First-principles data

According to r2SCAN, near-interface oxygen vacancy in a-HfO2/a-InGaZnO4 (layer: amorphous InGaZnO4, distance from interface 2: 4.1 Å, bonded atoms: 1 Ga + 3 In) (remark: one site in one model; the defect moves or rebonds away from this site; a nearby site is lower; a lower state of another sort isn't counted; a lower structure may be missing; the same calculation in HSE06 missed its lab check) has an effective correlation energy U (charge +1) of -0.02 eV.
At the TASK level, interstitial H near the Si3N4/Si(001) interface (depth 7.2 Å in Si (interface 1), bonded to 2 Si in charge state +1 and to 1 Si in charge state -1) (remark: one site in one model; the same calculation in HSE06 missed its lab check) shows an effective correlation energy U (charge 0) of -0.19 eV.
According to TASK, near-interface oxygen vacancy in a-SiO2/a-InGaZnO4 (2.2 Å from interface 1 in a-InGaZnO4, coordinated by 1 Ga, 1 In and 1 Zn) (remark: one site in one model; a lower structure may be missing; the same calculation in HSE06 missed its lab check) has an effective correlation energy U (charge +1) of -1.13 eV.
At the HSE06 level, the N_O defect in a-Ga-Zn-O (Ga/Zn = 1/2) (at an O site with original Zn–O bond lengths of 1.96, 1.97, 1.99 and 2.00 Å) (remark: a learned potential made the glass; not checked against measurements, and a related check on crystals missed; a single hole may be bound too weakly; one site in one model) shows an effective correlation energy U of 1.00 eV.